We ran PET-OMat-S (machine-learned potential) on In3AsSb2 [#44] and found that its lowest optical phonon at the zone centre (negative if imaginary) is 36.55 cm⁻¹.